| Crystal | Symmetry | System | Functional | Remark | Log10 of the solubility in H atoms per host atom (100 °C) | Log10 of the solubility in H atoms per host atom (400 °C) | Log10 of the solubility in H atoms per host atom (800 °C) |
|---|---|---|---|---|---|---|---|
| titanium silicon carbide | P63/mmc | interstitial H (H_i), under 1 bar of H2, if no compound forms | PBEsol on rescaled r2SCAN geometries | not checked against measurements | -6.0 | -4.8 | -4.2 |